First-principles data

r²SCAN run on monoclinic KCuCoSe3 (P21/m, No. 11) finished: plasma frequency = 1.82 eV, rms Fermi velocity = 2.26 ×10⁵ m/s, resistivity times mean free path = 36.7 ×10⁻¹⁶ Ω m², lowest plasma frequency = 0.41 eV, highest plasma frequency = 2.72 eV, resistivity times mean free path along best axis = 18.0 ×10⁻¹⁶ Ω m²
r2SCAN+rVV10 run on SnSiSe3 (P-31m) finished: plasma frequency = 2.40 eV, rms Fermi velocity = 3.82 ×10⁵ m/s, resistivity times mean free path = 38.1 ×10⁻¹⁶ Ω m², lowest plasma frequency = 2.26 eV, highest plasma frequency = 2.47 eV, resistivity times mean free path along best axis = 37.3 ×10⁻¹⁶ Ω m²
r²SCAN run on PtAuZn2 (Pmm2) finished: plasma frequency = 7.89 eV, rms Fermi velocity = 11.9 ×10⁵ m/s, resistivity times mean free path = 9.61 ×10⁻¹⁶ Ω m², lowest plasma frequency = 5.88 eV, highest plasma frequency = 8.87 eV, resistivity times mean free path along best axis = 7.65 ×10⁻¹⁶ Ω m²
r²SCAN run on Sc4Mg3Zn (P4/mmm) finished: plasma frequency = 2.91 eV, rms Fermi velocity = 2.93 ×10⁵ m/s, resistivity times mean free path = 19.4 ×10⁻¹⁶ Ω m², lowest plasma frequency = 2.52 eV, highest plasma frequency = 3.09 eV, resistivity times mean free path along best axis = 16.8 ×10⁻¹⁶ Ω m²
r²SCAN run on orthorhombic La2Mg4IrPt (Amm2, No. 38) finished: plasma frequency = 3.05 eV, rms Fermi velocity = 3.74 ×10⁵ m/s, resistivity times mean free path = 21.8 ×10⁻¹⁶ Ω m², lowest plasma frequency = 2.17 eV, highest plasma frequency = 3.75 eV, resistivity times mean free path along best axis = 15.4 ×10⁻¹⁶ Ω m²
r²SCAN run on hexagonal LuPtAs (P63/mmc, No. 194) finished: plasma frequency = 3.42 eV, rms Fermi velocity = 6.46 ×10⁵ m/s, resistivity times mean free path = 28.3 ×10⁻¹⁶ Ω m², lowest plasma frequency = 2.77 eV, highest plasma frequency = 4.44 eV, resistivity times mean free path along best axis = 16.3 ×10⁻¹⁶ Ω m²
r²SCAN run on orthorhombic Y2NiSb (Amm2, No. 38) finished: plasma frequency = 2.83 eV, rms Fermi velocity = 3.72 ×10⁵ m/s, resistivity times mean free path = 24.3 ×10⁻¹⁶ Ω m², lowest plasma frequency = 2.04 eV, highest plasma frequency = 3.63 eV, resistivity times mean free path along best axis = 15.2 ×10⁻¹⁶ Ω m²
r²SCAN run on Ag15InAl4 (P4/mmm) finished: plasma frequency = 7.77 eV, rms Fermi velocity = 11.9 ×10⁵ m/s, resistivity times mean free path = 10.0 ×10⁻¹⁶ Ω m², lowest plasma frequency = 7.50 eV, highest plasma frequency = 7.91 eV, resistivity times mean free path along best axis = 9.68 ×10⁻¹⁶ Ω m²
r²SCAN run on tetragonal Co4NiRhIr2 (P4/mmm, No. 123) finished: plasma frequency = 5.85 eV, rms Fermi velocity = 4.66 ×10⁵ m/s, resistivity times mean free path = 7.78 ×10⁻¹⁶ Ω m², lowest plasma frequency = 5.32 eV, highest plasma frequency = 6.11 eV, resistivity times mean free path along best axis = 7.17 ×10⁻¹⁶ Ω m²
r²SCAN run on BaRh3As2 (C2/m) finished: plasma frequency = 2.58 eV, rms Fermi velocity = 2.99 ×10⁵ m/s, resistivity times mean free path = 23.9 ×10⁻¹⁶ Ω m², lowest plasma frequency = 1.52 eV, highest plasma frequency = 3.09 eV, resistivity times mean free path along best axis = 16.9 ×10⁻¹⁶ Ω m²
r²SCAN run on tetragonal RhZnAl4 (I41/amd, No. 141) finished: plasma frequency = 6.46 eV, rms Fermi velocity = 8.76 ×10⁵ m/s, resistivity times mean free path = 10.8 ×10⁻¹⁶ Ω m², lowest plasma frequency = 6.45 eV, highest plasma frequency = 6.46 eV, resistivity times mean free path along best axis = 10.7 ×10⁻¹⁶ Ω m²
r²SCAN run on orthorhombic Co5Si (Cmmm, No. 65) finished: plasma frequency = 5.70 eV, rms Fermi velocity = 4.40 ×10⁵ m/s, resistivity times mean free path = 7.89 ×10⁻¹⁶ Ω m², lowest plasma frequency = 4.80 eV, highest plasma frequency = 6.30 eV, resistivity times mean free path along best axis = 6.22 ×10⁻¹⁶ Ω m²
r²SCAN run on tetragonal Zr4IrPt (P4/mcc, No. 124) finished: plasma frequency = 2.52 eV, rms Fermi velocity = 2.17 ×10⁵ m/s, resistivity times mean free path = 18.5 ×10⁻¹⁶ Ω m², lowest plasma frequency = 2.44 eV, highest plasma frequency = 2.68 eV, resistivity times mean free path along best axis = 17.8 ×10⁻¹⁶ Ω m²
r²SCAN run on orthorhombic La12Zn5Sn (Immm, No. 71) finished: plasma frequency = 1.65 eV, rms Fermi velocity = 1.83 ×10⁵ m/s, resistivity times mean free path = 35.9 ×10⁻¹⁶ Ω m², lowest plasma frequency = 1.57 eV, highest plasma frequency = 1.77 eV, resistivity times mean free path along best axis = 31.5 ×10⁻¹⁶ Ω m²
r²SCAN run on hexagonal HfCo6Si4 (P-6m2, No. 187) finished: plasma frequency = 1.87 eV, rms Fermi velocity = 2.05 ×10⁵ m/s, resistivity times mean free path = 31.0 ×10⁻¹⁶ Ω m², lowest plasma frequency = 1.82 eV, highest plasma frequency = 1.90 eV, resistivity times mean free path along best axis = 29.2 ×10⁻¹⁶ Ω m²
r²SCAN run on cubic ZrPd2Cd (Fm-3m, No. 225) finished: plasma frequency = 5.20 eV, rms Fermi velocity = 5.43 ×10⁵ m/s, resistivity times mean free path = 10.2 ×10⁻¹⁶ Ω m²
r²SCAN run on tetragonal La2Pd2Au (P4/mbm, No. 127) finished: plasma frequency = 3.80 eV, rms Fermi velocity = 4.18 ×10⁵ m/s, resistivity times mean free path = 15.3 ×10⁻¹⁶ Ω m², lowest plasma frequency = 3.73 eV, highest plasma frequency = 3.95 eV, resistivity times mean free path along best axis = 13.7 ×10⁻¹⁶ Ω m²
r²SCAN run on Sr2Al3Si4 (Cmce) finished: plasma frequency = 3.46 eV, rms Fermi velocity = 5.37 ×10⁵ m/s, resistivity times mean free path = 24.8 ×10⁻¹⁶ Ω m², lowest plasma frequency = 2.01 eV, highest plasma frequency = 4.43 eV, resistivity times mean free path along best axis = 17.0 ×10⁻¹⁶ Ω m²
r²SCAN run on tetragonal Yb2InGe2 (P4/mbm, No. 127) finished: plasma frequency = 2.82 eV, rms Fermi velocity = 2.79 ×10⁵ m/s, resistivity times mean free path = 18.7 ×10⁻¹⁶ Ω m², lowest plasma frequency = 2.52 eV, highest plasma frequency = 2.96 eV, resistivity times mean free path along best axis = 18.1 ×10⁻¹⁶ Ω m²
r²SCAN run on tetragonal ScMgNb (P4/nmm, No. 129) finished: plasma frequency = 3.31 eV, rms Fermi velocity = 3.65 ×10⁵ m/s, resistivity times mean free path = 18.1 ×10⁻¹⁶ Ω m², lowest plasma frequency = 2.11 eV, highest plasma frequency = 3.76 eV, resistivity times mean free path along best axis = 14.4 ×10⁻¹⁶ Ω m²
r²SCAN run on triclinic Cu7Ag (P-1, No. 2) finished: plasma frequency = 8.45 eV, rms Fermi velocity = 10.9 ×10⁵ m/s, resistivity times mean free path = 7.65 ×10⁻¹⁶ Ω m², lowest plasma frequency = 8.11 eV, highest plasma frequency = 8.69 eV, resistivity times mean free path along best axis = 7.32 ×10⁻¹⁶ Ω m²
r²SCAN run on hexagonal NdPtSb (P63mc, No. 186) finished: plasma frequency = 2.16 eV, rms Fermi velocity = 4.19 ×10⁵ m/s, resistivity times mean free path = 50.5 ×10⁻¹⁶ Ω m², lowest plasma frequency = 1.47 eV, highest plasma frequency = 2.43 eV, resistivity times mean free path along best axis = 42.3 ×10⁻¹⁶ Ω m²
r²SCAN run on Zn5Al (Cmmm) finished: plasma frequency = 11.15 eV, rms Fermi velocity = 15.7 ×10⁵ m/s, resistivity times mean free path = 6.40 ×10⁻¹⁶ Ω m², lowest plasma frequency = 10.81 eV, highest plasma frequency = 11.33 eV, resistivity times mean free path along best axis = 6.17 ×10⁻¹⁶ Ω m²
r²SCAN run on orthorhombic LaRh2B2 (Fddd, No. 70) finished: plasma frequency = 3.51 eV, rms Fermi velocity = 4.32 ×10⁵ m/s, resistivity times mean free path = 18.7 ×10⁻¹⁶ Ω m², lowest plasma frequency = 3.00 eV, highest plasma frequency = 4.30 eV, resistivity times mean free path along best axis = 13.7 ×10⁻¹⁶ Ω m²